Calculated properties

1. CH adsorbate on Ir(111): rev-vdW-DF2 shortest bond from adsorbate C to surface Ir 2.01 Å, C-H bond length within the adsorbate 1.10 Å